## Ti4Sb (Imma)
DFT-r2SCAN results
states at Fermi level with spin-orbit coupling: 0.76 per eV per atom

## Fe4BaSb2O12 (I4/m)
r2SCAN+U results
electron mass (in the ab plane): 47 m_e
electron mass (along c): 3.3 m_e